Simulation summary

- Pt<sub>3</sub>WRe<sub>2</sub>Hf<sub>6</sub> (space group Cmmm): hybrid DFT (HSE06) average volume per atom 18 Å³/atom
- Sn<sub>6</sub>Ir<sub>2</sub>CuRh<sub>3</sub>Ba<sub>3</sub> (space group F222): PET-MAD-S 1.6 (machine-learned potential) average volume per atom 24 Å³/atom
- TiPtCoCu (space group P21/m): DFT (PBEsol) average volume per atom 13 Å³/atom
- TaNb5W2 (space group I4/mmm): PET-MAD-S 1.6 (machine-learned potential) average volume per atom 18 Å³/atom
- TlNb<sub>5</sub> (space group Cmmm): hybrid DFT (HSE06) average volume per atom 18 Å³/atom
- CuRhIrBa (space group R3m): DFT (PBEsol) average volume per atom 22 Å³/atom
- HfSrPbS<sub>4</sub> (space group Cmmm): hybrid DFT (HSE06) average volume per atom 26 Å³/atom
- PdK<sub>2</sub>Te<sub>2</sub> (space group Immm): PET-OMat-S (machine-learned potential) average volume per atom 33 Å³/atom
- Cs2RbAg3As2 (space group R-3m): DFT (r2SCAN) average volume per atom 33 Å³/atom
- FeCoNi2 (space group Pm): DFT (r2SCAN) average volume per atom 11 Å³/atom
- ordered Sr<sub>1.5</sub>Ca<sub>0.5</sub>GeS<sub>4</sub> (space group C2): DFT (r2SCAN) average volume per atom 27 Å³/atom
- ordered V<sub>6</sub>Mo<sub>0.5</sub>W<sub>0.5</sub>Mn (space group I4/mmm): DFT (PBEsol) average volume per atom 13 Å³/atom
- LaPSe (space group Pnma): PET-OMAD-S+D3(BJ) (machine-learned potential) average volume per atom 23 Å³/atom
- Y2NbVSe8 (space group I-4): DFT (LDA) average volume per atom 24 Å³/atom
- Fe3Ni5 (space group R3m): DFT (PBEsol) average volume per atom 11 Å³/atom
- Pd<sub>3</sub>PtTe<sub>4</sub>Se<sub>4</sub> (space group Cm): r2SCAN+D3(BJ) average volume per atom 22 Å³/atom
- NiLaGe<sub>3</sub> (space group I4mm): PET-OMat-S (machine-learned potential) average volume per atom 19 Å³/atom
- MoYN<sub>3</sub> (space group P2<sub>1</sub>/m): PET-MAD-S 1.6 (machine-learned potential) average volume per atom 16 Å³/atom
- Mg4Ag5Zn (space group P4/mmm): DFT (PBEsol) average volume per atom 17 Å³/atom
- ordered La<sub>2</sub>Hf<sub>0.5</sub>Zr<sub>0.5</sub>RuAs<sub>2</sub>O<sub>2</sub> (space group I-42m): DFT (r2SCAN) average volume per atom 19 Å³/atom
- Cd2Au2InSn (space group P-4m2): DFT (r2SCAN) average volume per atom 23 Å³/atom
- Sr2Ag2ZrSe3S2 (space group C2/m): DFT (r2SCAN) average volume per atom 24 Å³/atom
- Hf2Zn2Ga (space group P4/mbm): DFT (PBEsol) average volume per atom 17 Å³/atom
- ordered ScPtGa<sub>1.5</sub>Al<sub>0.5</sub> (space group Cm): SevenNet-0 (machine-learned potential) average volume per atom 17 Å³/atom